Computed values

TiAu8Zn2 [C2/m] by r²SCAN → calculated band gap Eg 0.00 eV